Computed values

Within vdW-DF, the (100) surface of Sr2Mn3As2O2 (I4/mmm) (7.8 Å film) is found to have a magnetization M of 0.97 Bohr magnetons per atom.
Within DFT (PBEsol), the (110) face of monoclinic CoAg3Cu2 (C2/m) (10.3 Å thin film) is found to have a magnetization M of 0.28 Bohr magnetons per atom.
The (010) face of monoclinic FeCoPt2 (Cm) (6.7 Å thin film) was studied in DFT (PBEsol), where its magnetization M equals 1.45 Bohr magnetons per atom.
The (110) face of cubic Ta2WMn (Fm-3m) (11.1 Å thin film) was studied in HISS, where its magnetization M equals 0.38 Bohr magnetons per atom.
Within r2SCAN meta-GGA, the (10-10) surface of WCo (R-3m) (6.2 Å film) is found to have a magnetization M of 0.65 Bohr magnetons per atom.
orthorhombic MnZn2N3 (Cmc21) was studied in WC (remark: not the ground state), where its magnetization M equals 0.31 Bohr magnetons per atom.
tetragonal FeRhCo2 (I-4m2) was studied in HSE06 hybrid DFT, where its magnetization M equals 2.02 Bohr magnetons per atom.
Within DFT (PBEsol), the (110) face of tetragonal Y2CoZn (P4/mmm) (7.2 Å thin film) is found to have a magnetization M of 0.00 Bohr magnetons per atom.